Computed values

compound	theory	remark	trans-sheet penetration energy barrier measured from the as-landed position [eV]
one rhodium atom on an unsupported, defect-free monolayer of InSe	rev-vdW-DF2 on r2SCAN+rVV10 geometries	not checked against measurements; a trap on the path costs more to leave	0.48